Relaxed structures from a DFT study of an O vacancy near the interface of SiO2 on the polar faces of 4H-SiC (model 3)

They can include metastable forms and reference structures, such as a clean host or a free molecule. Learned potentials proposed many of the starting structures, and made any amorphous part.

A periodic cell (C91H8O61Si119), relaxed in r2SCAN:
279
Lattice="11.0972 0 0 -0.4268 11.089 0 -0.2774 0.1456 26.3739" pbc="T T T"
C 4.121 4.503 0.608
C 3.274 7.488 0.575
C 0.04 0.055 0.737
C 8.032 0.794 0.657
C 5.028 1.529 0.691
C 1.96 2.187 0.744
C 10.13 3.015 0.716
C 7.13 3.768 0.663
C 1.155 5.224 0.736
C 6.313 6.713 0.749
C 5.508 9.651 0.662
C 9.297 5.97 0.777
C 0.333 8.175 0.781
C 8.511 8.987 0.809
C 2.416 10.413 0.832
Si 3.716 2.756 1.23
Si 9.773 1.266 1.263
Si 6.737 2.031 1.299
Si 0.727 3.501 1.326
Si 8.847 4.245 1.306
Si 5.849 4.987 1.298
Si 2.864 5.745 1.261
Si 8.03 7.207 1.331
Si 5.013 7.945 1.288
Si 4.189 10.888 1.273
Si -0.105 6.458 1.357
Si 2.03 8.66 1.363
Si 10.231 9.449 1.397
Si 7.174 10.188 1.356
Si 1.626 0.546 1.611
C 9.732 1.276 3.19
C 6.73 2.022 3.189
C 3.725 2.761 3.159
C 0.749 3.499 3.22
C 8.856 4.237 3.203
C 5.862 4.982 3.187
C 2.886 5.732 3.172
C -0.096 6.46 3.242
C 8.019 7.217 3.219
C 5.012 7.942 3.187
C 7.168 10.164 3.229
C 4.171 10.888 3.19
C 2.042 8.665 3.252
C 10.18 9.426 3.274
C 1.617 0.543 3.401
Si 6.304 0.298 3.84
Si 8.442 2.509 3.827
Si 5.44 3.256 3.812
Si 2.461 4.002 3.821
Si 7.58 5.475 3.829
Si 4.586 6.216 3.825
Si 6.726 8.432 3.839
Si 3.347 1.048 3.878
Si 0.314 1.793 3.898
Si 10.567 4.736 3.852
Si 1.612 6.944 3.865
Si 9.728 7.696 3.871
Si 3.745 9.168 3.853
Si 0.77 9.885 3.938
Si 8.882 10.652 3.864
C 6.306 0.292 5.735
C 8.442 2.51 5.728
C 5.448 3.254 5.713
C 2.467 3.998 5.727
C 10.577 4.737 5.747
C 7.583 5.473 5.727
C 4.592 6.214 5.723
C 6.726 8.425 5.735
C 3.335 1.042 5.766
C 0.326 1.785 5.779
C 1.616 6.948 5.759
C 9.725 7.692 5.764
C 3.745 9.17 5.75
C 0.766 9.898 5.812
C 8.874 10.645 5.758
Si 6.73 2.02 6.346
Si 5.872 4.981 6.346
Si 1.617 0.55 6.401
Si 9.719 1.282 6.379
Si 3.748 2.771 6.365
Si 0.763 3.512 6.381
Si 8.869 4.24 6.353
Si 2.893 5.719 6.372
Si -0.091 6.462 6.386
Si 8.013 7.197 6.365
Si 5.02 7.933 6.368
Si 2.046 8.666 6.408
Si 10.149 9.412 6.409
Si 7.162 10.146 6.366
Si 4.177 10.891 6.379
C 6.729 2.015 8.229
C 3.743 2.768 8.247
C 8.879 4.243 8.236
C 5.871 4.981 8.234
C 1.613 0.548 8.295
C 9.724 1.276 8.256
C 0.769 3.509 8.271
C 2.891 5.72 8.265
C -0.083 6.47 8.279
C 8.021 7.197 8.25
C 5.017 7.928 8.259
C 2.042 8.669 8.299
C 10.153 9.414 8.301
C 7.164 10.135 8.255
C 4.17 10.886 8.262
Si 7.165 3.749 8.838
Si 10.997 0.052 8.929
Si 8.016 0.777 8.86
Si 5.013 1.53 8.87
Si 2.049 2.278 8.915
Si 10.154 2.999 8.875
Si 4.161 4.485 8.887
Si 1.189 5.234 8.914
Si 9.307 5.973 8.883
Si 6.315 6.707 8.87
Si 3.314 7.434 8.926
Si 0.337 8.19 8.95
Si 8.45 8.91 8.92
Si 5.452 9.652 8.885
Si 2.466 10.396 8.918
C 8.01 0.763 10.732
C 7.173 3.75 10.704
C 6.324 6.71 10.75
C 5.005 1.526 10.754
C 2.055 2.282 10.821
C 10.157 2.988 10.755
C 4.155 4.485 10.782
C 1.185 5.236 10.816
C 9.325 5.976 10.771
C 3.306 7.429 10.839
C 8.462 8.899 10.835
C 5.45 9.644 10.772
C 2.462 10.399 10.815
C -0.533 11.147 10.841
C 0.343 8.202 10.875
Si 6.731 2.015 11.286
Si 8.892 4.241 11.324
Si 5.883 4.98 11.313
Si 1.615 0.555 11.439
Si 9.674 1.286 11.424
Si 0.751 3.508 11.412
Si 8.031 7.153 11.44
Si 5.03 7.914 11.4
Si 7.162 10.134 11.39
Si 4.179 10.884 11.397
Si 3.773 2.772 11.462
Si 2.881 5.696 11.482
Si -0.08 6.468 11.475
Si 2.056 8.691 11.507
Si 10.155 9.431 11.519
C 6.728 1.994 13.096
C 5.868 4.985 13.13
C 8.925 4.252 13.152
C 1.616 0.589 13.319
C 9.619 1.295 13.345
C 0.729 3.509 13.289
C 5.036 7.882 13.277
C 7.148 10.11 13.265
C 4.198 10.877 13.284
C 3.811 2.774 13.431
C 2.876 5.672 13.448
C -0.057 6.474 13.399
C 8.036 7.108 13.367
C 2.085 8.719 13.454
C 10.158 9.456 13.483
Si 6.331 0.332 13.776
Si 0.243 1.791 13.836
Si 6.751 8.353 13.847
Si 3.373 1.024 13.916
Si 8.295 2.649 13.866
Si 5.659 3.296 13.891
Si 10.543 4.737 13.914
Si 7.549 5.263 13.891
Si 4.644 6.138 13.873
Si 2.413 3.897 14.039
Si 9.722 7.677 14.025
Si 3.861 9.159 13.987
Si 8.785 10.662 14.002
Si 1.651 6.987 14.051
Si 0.803 10.001 14.076
C 7.172 3.722 15.117
O 6.445 0.555 15.393
O 0.068 1.864 15.449
O 3.433 0.854 15.546
O 4.868 5.943 15.487
H 9.703 7.639 15.508
O 6.731 8.264 15.474
O 10.316 4.737 15.558
O 4.24 9.132 15.623
O 8.464 10.698 15.639
O 2.114 3.57 15.664
O 1.732 7.166 15.694
O 0.968 10.302 15.716
H 7.177 3.715 16.202
Si 1.152 2.47 16.503
Si 5.579 8.746 16.503
Si 7.114 11.117 16.457
Si 2.251 0.365 16.558
Si 10.637 4.727 17.145
Si 4.738 6.053 17.084
Si 1.861 6.741 17.249
O 6.317 9.959 17.29
O 7.899 1.226 17.465
O 3.209 5.92 17.521
O 5.271 7.527 17.52
O 0.185 3.28 17.552
O 0.664 5.766 17.576
O 5.504 4.842 17.81
O 2.49 10.81 17.873
O 9.403 5.315 18.035
O 1.781 7.881 18.399
Si 7.589 1.672 18.966
O 7.012 3.177 19.055
Si 5.689 4.091 19.228
Si 9.616 6.182 19.419
O 10.476 7.582 19.398
Si 2.48 10.578 19.469
O 4.428 3.152 19.64
O 6.52 0.672 19.678
Si 0.86 8.195 19.711
O 8.987 1.608 19.785
O 3.774 9.65 19.85
O 8.131 6.597 19.901
O 1.088 9.81 19.872
O 2.978 0.95 20.184
O 10.4 5.142 20.398
O 5.918 5.216 20.366
O 5.85 7.876 20.443
Si 6.748 6.557 20.735
Si 3.829 2.186 20.813
Si 4.73 8.935 20.963
O 1.309 7.592 21.16
Si 6.267 0.583 21.289
Si 9.042 1.668 21.395
O 5.037 1.547 21.681
O 5.532 10.142 21.71
O 2.938 3.061 21.822
O 9.38 3.163 21.863
Si 10.331 4.463 21.858
O 10.137 0.65 21.993
O 7.603 1.179 21.983
O 3.77 8.126 21.971
O 2.759 5.693 22.102
O 7.135 6.449 22.31
Si 2.437 7.272 22.279
O 0.671 4.105 22.473
Si 2.268 4.258 22.663
O 9.626 5.532 22.818
O 8.749 9.638 23.247
Si 8.229 6.02 23.412
Si 9.512 11.056 23.438
O 2.02 7.606 23.847
O -0.116 11.021 24.106
O 2.66 4.217 24.248
O 8.665 7.287 24.297
Si 8.063 8.75 24.415
O 9.038 0.831 24.456
O 7.67 4.964 24.469
O 6.457 8.632 24.512
O 7.174 2.449 24.646
O 5.233 4.076 24.614
O 4.086 6.402 24.748
O 3.968 9.111 24.665
O 5.959 11.119 24.654
Si 3.175 7.732 25.037
Si 3.902 4.823 25.119
Si 7.599 1.002 25.177
Si 6.731 3.879 25.184
Si 5.387 9.686 25.18
Si 0.829 0.392 25.557
O 1.369 1.966 25.696
O 8.55 9.442 25.784
O 1.752 10.547 25.78
H 4.755 1.658 25.965
H 9.889 3.182 25.992
H 0.826 5.364 26.011
H 6.056 6.854 26.028
H 9.056 6.132 26.061
H 0.055 8.332 26.057

A periodic cell (C91H8O61Si119, charge +1, net moment 1 μB), relaxed in r2SCAN:
279
Lattice="11.0972 0 0 -0.4268 11.089 0 -0.2774 0.1456 26.3739" pbc="T T T"
C 4.119 4.512 0.605
C 3.273 7.499 0.571
C 0.035 0.06 0.734
C 8.029 0.8 0.654
C 5.026 1.538 0.685
C 1.961 2.184 0.73
C 10.129 3.019 0.713
C 7.128 3.775 0.659
C 1.155 5.228 0.731
C 6.31 6.72 0.745
C 5.506 9.659 0.659
C 9.295 5.975 0.772
C 0.331 8.181 0.774
C 8.508 8.992 0.801
C 2.416 10.427 0.821
Si 3.718 2.768 1.227
Si 9.763 1.272 1.262
Si 6.736 2.039 1.294
Si 0.718 3.51 1.327
Si 8.841 4.252 1.302
Si 5.847 4.995 1.294
Si 2.863 5.754 1.259
Si 8.025 7.213 1.327
Si 5.011 7.954 1.284
Si 4.192 10.897 1.272
Si -0.11 6.464 1.353
Si 2.024 8.663 1.361
Si 10.223 9.452 1.394
Si 7.17 10.196 1.352
Si 1.611 0.55 1.614
C 9.73 1.281 3.188
C 6.727 2.028 3.186
C 3.722 2.768 3.155
C 0.749 3.503 3.216
C 8.855 4.242 3.2
C 5.86 4.988 3.184
C 2.884 5.74 3.17
C -0.097 6.466 3.237
C 8.018 7.222 3.215
C 5.01 7.949 3.184
C 2.04 8.675 3.247
C 7.166 10.169 3.226
C 4.17 10.895 3.188
C 10.178 9.431 3.271
C 1.614 0.549 3.401
Si 6.302 0.305 3.838
Si 8.438 2.516 3.826
Si 5.438 3.264 3.81
Si 2.46 4.01 3.821
Si 7.576 5.482 3.827
Si 4.585 6.224 3.823
Si 6.723 8.438 3.837
Si 3.346 1.055 3.877
Si 0.308 1.8 3.9
Si 10.563 4.744 3.85
Si 1.61 6.951 3.863
Si 9.724 7.702 3.87
Si 3.745 9.176 3.851
Si 0.766 9.891 3.939
Si 8.878 10.658 3.864
C 6.305 0.297 5.732
C 8.441 2.515 5.726
C 5.446 3.26 5.71
C 2.466 4.004 5.725
C 10.576 4.743 5.744
C 7.582 5.479 5.725
C 4.591 6.22 5.721
C 6.725 8.43 5.734
C 3.743 9.176 5.748
C 3.333 1.048 5.764
C 0.325 1.791 5.778
C 1.614 6.955 5.756
C 9.723 7.698 5.761
C 0.765 9.904 5.811
C 8.873 10.65 5.757
Si 6.728 2.024 6.345
Si 5.871 4.986 6.346
Si 1.616 0.555 6.402
Si 9.717 1.287 6.38
Si 3.747 2.776 6.365
Si 0.763 3.517 6.382
Si 8.868 4.246 6.353
Si 2.893 5.724 6.372
Si -0.09 6.468 6.386
Si 8.012 7.202 6.365
Si 5.019 7.938 6.368
Si 2.047 8.672 6.409
Si 10.148 9.417 6.411
Si 7.16 10.15 6.367
Si 4.176 10.895 6.379
C 6.727 2.021 8.227
C 3.74 2.774 8.246
C 8.878 4.25 8.234
C 5.869 4.987 8.232
C 8.019 7.203 8.25
C 1.611 0.555 8.294
C 9.722 1.281 8.255
C 0.767 3.516 8.27
C 2.889 5.727 8.264
C -0.085 6.476 8.277
C 5.015 7.934 8.258
C 2.04 8.675 8.298
C 10.151 9.419 8.301
C 7.162 10.14 8.254
C 4.168 10.892 8.261
Si 7.164 3.753 8.839
Si 10.996 0.057 8.933
Si 8.015 0.781 8.862
Si 5.011 1.534 8.872
Si 2.048 2.283 8.919
Si 10.154 3.004 8.877
Si 4.161 4.49 8.89
Si 1.188 5.24 8.917
Si 9.306 5.979 8.886
Si 6.314 6.713 8.872
Si 3.313 7.439 8.929
Si 8.45 8.915 8.924
Si 5.451 9.656 8.888
Si 2.465 10.401 8.921
Si 0.337 8.195 8.953
C 8.008 0.769 10.732
C 7.17 3.756 10.703
C 6.322 6.716 10.75
C -0.108 0.064 10.841
C 5.002 1.532 10.753
C 2.053 2.289 10.822
C 10.155 2.993 10.755
C 4.152 4.491 10.781
C 1.183 5.243 10.816
C 9.323 5.983 10.771
C 3.303 7.435 10.84
C 8.46 8.905 10.835
C 5.447 9.649 10.772
C 2.46 10.405 10.815
C 0.341 8.208 10.875
Si 6.727 2.023 11.289
Si 8.888 4.249 11.328
Si 5.88 4.988 11.316
Si 1.611 0.563 11.444
Si 9.669 1.294 11.43
Si 0.748 3.517 11.418
Si 8.027 7.16 11.446
Si 5.026 7.922 11.405
Si 7.158 10.14 11.395
Si 4.175 10.891 11.401
Si 3.769 2.78 11.468
Si 2.877 5.704 11.489
Si -0.083 6.476 11.481
Si 2.053 8.699 11.512
Si 10.151 9.438 11.526
C 6.726 1.999 13.097
C 5.867 4.99 13.131
C 8.924 4.256 13.153
C 1.614 0.595 13.32
C 9.617 1.3 13.347
C 0.727 3.514 13.29
C 5.034 7.886 13.278
C 7.146 10.114 13.266
C 4.197 10.882 13.285
C 3.81 2.78 13.432
C 2.874 5.677 13.449
C -0.059 6.48 13.401
C 8.034 7.112 13.369
C 2.083 8.726 13.454
C 10.156 9.462 13.484
Si 6.328 0.337 13.782
Si 0.24 1.798 13.842
Si 3.37 1.03 13.922
Si 8.29 2.657 13.873
Si 5.657 3.303 13.896
Si 10.54 4.743 13.922
Si 7.545 5.268 13.897
Si 4.642 6.143 13.88
Si 6.748 8.358 13.854
Si 2.41 3.903 14.046
Si 9.72 7.683 14.032
Si 3.859 9.165 13.994
Si 8.781 10.668 14.009
Si 1.649 6.994 14.058
Si 0.801 10.008 14.083
C 7.169 3.73 15.12
O 6.444 0.563 15.395
O 3.43 0.859 15.549
O 0.065 1.871 15.452
O 4.869 5.945 15.489
H 9.7 7.645 15.514
O 6.728 8.269 15.477
O 10.307 4.74 15.56
O 4.239 9.139 15.624
O 8.46 10.704 15.642
O 2.111 3.574 15.665
O 1.733 7.178 15.695
O 0.965 10.31 15.718
H 7.173 3.723 16.206
Si 1.148 2.476 16.51
Si 5.576 8.751 16.511
Si 7.111 11.125 16.465
Si 2.249 0.372 16.566
Si 4.734 6.056 17.09
Si 10.631 4.734 17.15
Si 1.858 6.749 17.253
O 6.314 9.966 17.293
O 7.896 1.237 17.466
O 3.204 5.923 17.516
O 5.266 7.532 17.522
O 0.182 3.287 17.555
O 0.658 5.775 17.568
O 5.501 4.846 17.813
O 2.488 10.817 17.876
O 9.397 5.322 18.037
O 1.779 7.888 18.4
Si 7.586 1.68 18.969
O 7.008 3.184 19.058
Si 5.685 4.097 19.234
Si 9.611 6.191 19.421
O 10.473 7.588 19.396
Si 2.476 10.585 19.474
O 4.423 3.16 19.645
O 6.521 0.676 19.68
Si 0.855 8.204 19.711
O 8.986 1.617 19.784
O 8.127 6.607 19.903
O 3.77 9.656 19.853
O 1.084 9.818 19.873
O 2.977 0.957 20.189
O 10.395 5.15 20.399
O 5.915 5.224 20.369
O 5.845 7.884 20.442
Si 6.744 6.567 20.734
Si 3.828 2.191 20.817
Si 4.727 8.943 20.965
O 1.304 7.597 21.159
Si 6.267 0.587 21.291
Si 9.041 1.677 21.392
O 5.04 1.555 21.684
O 5.528 10.148 21.715
O 2.938 3.063 21.832
O 9.375 3.17 21.867
Si 10.327 4.47 21.857
O 10.141 0.661 21.991
O 7.606 1.178 21.987
O 3.769 8.133 21.976
O 2.757 5.698 22.105
O 7.132 6.464 22.311
Si 2.434 7.277 22.274
O 0.667 4.11 22.475
Si 2.263 4.263 22.66
O 9.624 5.537 22.823
O 8.744 9.645 23.243
Si 8.227 6.03 23.408
Si 9.509 11.062 23.428
O 2.018 7.609 23.847
O -0.118 11.02 24.104
O 2.651 4.227 24.251
O 8.665 7.293 24.301
Si 8.061 8.755 24.409
O 9.045 0.832 24.462
O 7.661 4.982 24.473
O 6.455 8.64 24.515
O 7.184 2.46 24.644
O 5.227 4.071 24.615
O 3.962 9.122 24.667
O 5.957 11.13 24.653
O 4.093 6.409 24.751
Si 3.177 7.737 25.025
Si 3.899 4.829 25.11
Si 7.601 1.01 25.168
Si 6.729 3.887 25.175
Si 5.384 9.695 25.171
Si 0.814 0.396 25.551
O 1.378 1.969 25.702
O 8.55 9.448 25.782
O 1.76 10.578 25.784
H 4.754 1.666 25.96
H 9.887 3.187 25.988
H 0.828 5.366 26.006
H 6.054 6.862 26.024
H 0.05 8.337 26.05
H 9.051 6.139 26.056

A periodic cell (C91H8O61Si119, charge +1, net moment 1 μB), relaxed in r2SCAN:
279
Lattice="11.0972 0 0 -0.4268 11.089 0 -0.2774 0.1456 26.3739" pbc="T T T"
C 4.126 4.498 0.593
C 3.272 7.487 0.572
C 0.039 0.053 0.735
C 8.032 0.789 0.659
C 5.031 1.526 0.687
C 1.961 2.185 0.741
C 10.13 3.012 0.718
C 7.138 3.766 0.664
C 1.155 5.221 0.732
C 6.313 6.709 0.747
C 5.509 9.646 0.663
C 9.298 5.966 0.783
C 0.332 8.172 0.78
C 8.51 8.986 0.81
C 2.415 10.41 0.827
Si 3.718 2.753 1.221
Si 2.866 5.74 1.25
Si 9.772 1.263 1.261
Si 6.739 2.028 1.296
Si 0.727 3.497 1.322
Si 8.85 4.242 1.31
Si 5.852 4.982 1.292
Si 8.03 7.204 1.329
Si 5.012 7.941 1.284
Si 4.19 10.885 1.267
Si -0.104 6.455 1.355
Si 2.029 8.658 1.359
Si 10.23 9.447 1.393
Si 7.174 10.185 1.357
Si 1.625 0.544 1.606
C 9.731 1.273 3.191
C 6.73 2.02 3.189
C 3.725 2.758 3.155
C 0.748 3.495 3.219
C 8.857 4.233 3.208
C 5.862 4.977 3.185
C 2.886 5.727 3.166
C -0.096 6.456 3.242
C 8.018 7.214 3.219
C 5.011 7.938 3.186
C 2.041 8.663 3.25
C 7.166 10.161 3.232
C 4.171 10.886 3.187
C 10.178 9.423 3.274
C 1.616 0.54 3.399
Si 6.303 0.296 3.836
Si 8.442 2.506 3.826
Si 5.44 3.252 3.808
Si 2.46 3.997 3.814
Si 10.567 4.732 3.849
Si 7.579 5.472 3.826
Si 4.586 6.212 3.817
Si 6.726 8.43 3.836
Si 3.745 9.165 3.846
Si 3.346 1.044 3.871
Si 0.312 1.79 3.894
Si 1.612 6.94 3.857
Si 9.727 7.693 3.867
Si 0.769 9.883 3.931
Si 8.881 10.65 3.861
C 6.306 0.289 5.735
C 8.441 2.506 5.732
C 5.447 3.25 5.715
C 2.464 3.992 5.724
C 10.575 4.732 5.749
C 7.583 5.47 5.73
C 4.59 6.21 5.721
C 6.727 8.423 5.736
C 3.744 9.167 5.747
C 3.332 1.038 5.763
C 0.323 1.782 5.779
C 1.613 6.943 5.755
C 9.723 7.689 5.765
C 0.763 9.895 5.809
C 8.872 10.643 5.759
Si 6.73 2.016 6.344
Si 5.871 4.978 6.34
Si 1.613 0.547 6.392
Si 9.717 1.279 6.378
Si 3.745 2.766 6.357
Si 0.76 3.506 6.377
Si 8.868 4.237 6.353
Si 2.89 5.712 6.361
Si -0.094 6.456 6.379
Si 8.011 7.194 6.361
Si 5.02 7.93 6.356
Si 2.043 8.662 6.393
Si 10.146 9.41 6.402
Si 7.161 10.145 6.363
Si 4.176 10.888 6.369
C 6.73 2.01 8.235
C 3.738 2.762 8.246
C 8.877 4.239 8.246
C 5.869 4.978 8.235
C 1.607 0.546 8.293
C 9.723 1.273 8.263
C 0.764 3.502 8.275
C 2.885 5.71 8.258
C -0.09 6.462 8.278
C 8.017 7.194 8.255
C 5.019 7.926 8.251
C 2.037 8.664 8.288
C 10.147 9.412 8.301
C 7.164 10.136 8.262
C 4.169 10.884 8.257
Si 7.16 3.745 8.836
Si 10.992 0.049 8.93
Si 8.02 0.777 8.87
Si 5.013 1.529 8.86
Si 2.045 2.273 8.912
Si 10.152 2.992 8.882
Si 4.16 4.478 8.875
Si 1.181 5.226 8.908
Si 9.3 5.971 8.885
Si 6.312 6.704 8.866
Si 3.314 7.426 8.893
Si 0.327 8.182 8.929
Si 8.447 8.906 8.918
Si 5.452 9.649 8.873
Si 2.461 10.394 8.895
C 7.163 3.748 10.706
C 8.022 0.767 10.76
C 5.006 1.529 10.751
C 2.05 2.273 10.831
C 10.153 2.981 10.774
C 4.153 4.477 10.773
C 1.175 5.223 10.819
C 9.312 5.976 10.785
C 6.317 6.709 10.76
C 3.307 7.418 10.798
C 8.456 8.895 10.844
C 5.45 9.644 10.768
C 2.459 10.394 10.791
C 0.328 8.19 10.855
C -0.538 11.142 10.856
Si 6.732 2.016 11.291
Si 8.878 4.236 11.32
Si 5.875 4.976 11.312
Si 1.613 0.543 11.432
Si 0.743 3.494 11.431
Si 2.88 5.692 11.444
Si 5.017 7.915 11.371
Si 2.049 8.671 11.419
Si 7.164 10.134 11.388
Si 4.174 10.889 11.357
Si 9.69 1.288 11.47
Si 3.768 2.769 11.453
Si -0.088 6.46 11.469
Si 8.019 7.155 11.456
Si 10.149 9.423 11.513
C 6.728 1.995 13.109
C 8.9 4.248 13.143
C 5.857 4.988 13.136
C 1.625 0.552 13.322
C 0.723 3.491 13.328
C 5.008 7.891 13.282
C 2.075 8.678 13.331
C 7.15 10.114 13.269
C 4.192 10.889 13.255
C 3.801 2.779 13.443
C 2.881 5.676 13.386
C -0.064 6.465 13.408
C 8.005 7.12 13.421
C 9.655 1.303 13.46
C 10.158 9.442 13.499
Si 6.333 0.333 13.766
Si 3.799 9.17 13.819
Si 3.358 1.036 13.898
Si 0.316 1.766 13.948
Si 8.291 2.656 13.896
Si 5.652 3.298 13.901
Si 10.511 4.726 13.904
Si 7.534 5.259 13.904
Si 4.625 6.131 13.866
Si 6.712 8.381 13.856
Si 2.417 3.944 14.007
Si 1.668 6.967 14.001
Si 9.717 7.667 14.047
Si 0.833 9.929 13.994
Si 8.784 10.65 14.039
C 7.154 3.728 15.13
O 6.408 0.512 15.396
O 3.432 0.82 15.545
O 10.154 4.724 15.523
O 4.817 5.967 15.489
H 9.712 7.641 15.532
O 6.481 8.372 15.478
O 0.458 1.754 15.584
O 1.913 7.195 15.625
O 1.272 9.957 15.625
O 2.152 3.803 15.651
O 3.953 9.39 15.707
O 8.416 10.623 15.675
H 7.159 3.729 16.216
Si 2.659 10.503 16.25
Si 7.079 11.108 16.479
Si 1.296 2.728 16.599
Si 5.419 8.837 16.577
Si 10.514 4.837 17.094
Si 4.634 6.049 17.083
Si 1.854 6.74 17.182
O 0.5 5.97 17.347
O 6.193 10.014 17.35
O 7.898 1.216 17.461
O 0.135 3.446 17.514
O 3.114 5.795 17.514
O 4.985 7.605 17.497
O 5.521 4.951 17.831
O 2.775 10.623 17.811
O 9.335 5.404 18.055
O 1.839 7.87 18.343
Si 7.598 1.697 18.961
O 7.033 3.208 18.973
Si 5.732 4.136 19.218
Si 9.647 6.237 19.447
O 10.537 7.616 19.386
Si 2.59 10.554 19.431
O 4.473 3.198 19.619
O 6.523 0.71 19.679
Si 0.929 8.216 19.668
O 8.992 1.638 19.779
O 1.163 9.837 19.76
O 3.838 9.633 19.913
O 3.051 0.972 20.022
O 8.198 6.669 19.999
O 6.002 5.223 20.377
O 10.46 5.167 20.368
O 5.902 7.883 20.468
Si 3.845 2.203 20.75
Si 6.797 6.57 20.793
Si 4.798 8.936 21.029
O 1.406 7.646 21.115
Si 6.278 0.613 21.296
Si 9.05 1.704 21.392
O 5.008 1.537 21.658
O 2.912 3.059 21.738
O 5.598 10.165 21.735
O 9.409 3.2 21.839
Si 10.365 4.496 21.837
O 10.119 0.66 21.99
O 7.595 1.256 21.976
O 3.845 8.113 22.026
O 2.78 5.698 22.075
Si 2.484 7.279 22.276
O 7.128 6.439 22.372
O 0.692 4.13 22.472
Si 2.295 4.256 22.628
O 9.652 5.588 22.767
O 8.744 9.638 23.248
Si 8.268 6.016 23.434
Si 9.504 11.06 23.436
O 2.023 7.613 23.829
O -0.122 11.027 24.099
O 2.719 4.187 24.202
O 8.68 7.286 24.325
Si 8.063 8.748 24.42
O 9.031 0.839 24.451
O 7.78 4.91 24.476
O 6.456 8.62 24.511
O 5.29 4.147 24.595
O 7.141 2.432 24.653
O 4.073 6.411 24.74
O 3.964 9.117 24.668
O 5.964 11.105 24.651
Si 3.168 7.74 25.034
Si 3.926 4.829 25.101
Si 7.595 0.994 25.18
Si 6.766 3.882 25.184
Si 5.389 9.677 25.18
Si 0.826 0.393 25.552
O 1.368 1.966 25.694
O 8.54 9.454 25.786
O 1.747 10.544 25.776
H 4.761 1.655 25.961
H 9.886 3.181 25.993
H 0.822 5.36 26.007
H 6.055 6.853 26.025
H 9.056 6.126 26.068
H 0.053 8.329 26.056
